KZrTe2 (R3m) | r2SCAN+rVV10 | E_hull (compound itself excluded from the hull): 0 meV atom⁻¹
CuInBr4 (I-4) | PBE | E_hull (compound itself excluded from the hull): -12 meV atom⁻¹
Na2RuTaO6 (P21/c) | r2SCAN | E_hull (compound itself excluded from the hull): 20 meV atom⁻¹
Ti3RhB4 (Pmmm) | PBE | E_hull (compound itself excluded from the hull): 8 meV atom⁻¹
MnReO4 (C2/m) | r2SCAN+U | E_hull (compound itself excluded from the hull): -7 meV atom⁻¹
LiCu2AuF8 (P-1) | r2SCAN | E_hull (compound itself excluded from the hull): 20 meV atom⁻¹
Ag3FeSc3RhO9 (P3m1) | r2SCAN+U | E_hull (compound itself excluded from the hull): 28 meV atom⁻¹
L12 Fe3Ge | r2SCAN | E_hull (compound itself excluded from the hull): -17 meV atom⁻¹ | N(EF): 0.35 per eV per atom
Li7Fe7Mo2O16 (C2/m) | r2SCAN+U | E_hull (compound itself excluded from the hull): 26 meV atom⁻¹
Sr2BN2(N3) (P2/m) | r2SCAN | E_hull (compound itself excluded from the hull): 112 meV atom⁻¹
LiMn2O2(AsO4) (P-1) | r2SCAN+U | E_hull (compound itself excluded from the hull): 41 meV atom⁻¹
La2NiCoO6 (P21/c) | r2SCAN+U | E_hull (compound itself excluded from the hull): 13 meV atom⁻¹ | N(EF): 0.10 per eV per atom
MgZr5V4F30 (P-1) | r2SCAN+U | E_hull (compound itself excluded from the hull): 2 meV atom⁻¹
Co2OCl2 (Fddd) | r2SCAN+U | E_hull (compound itself excluded from the hull): 93 meV atom⁻¹
B2 LuIr (Pm-3m) | r2SCAN | E_hull (compound itself excluded from the hull): -108 meV atom⁻¹
Na2C2O4(CO3) (P-1) | r2SCAN | E_hull (compound itself excluded from the hull): 40 meV atom⁻¹